Computed values

alpha-Al2O3 (R-3c), Zn-on-Al substitution, N↑ − N↓ equivalent to 1 μB at q = 0 and 0 μB at q = -1 by HISS (remark: this method missed its lab check) -> transition level above valence band (0/-1) 1.46 eV, transition level below conduction band (0/-1) 7.98 eV
hexagonal La2O3, Rh-on-La substitution by HSE06 (remark: less sure for a partly filled d or f shell; r2SCAN misplaces the host's 4f levels; the host's gap may be too narrow) -> transition level above valence band (+4/+2) 0.91 eV, transition level below conduction band (+4/+2) 4.32 eV
GaN, pair made of a F-on-N substitution and a Mn-on-Ga substitution, N↑ − N↓ equivalent to 4 μB at q = +2 and 5 μB at q = +1 by HISS (remark: this method missed its lab check) -> transition level above valence band (+2/+1) 0.77 eV, transition level below conduction band (+2/+1) 3.28 eV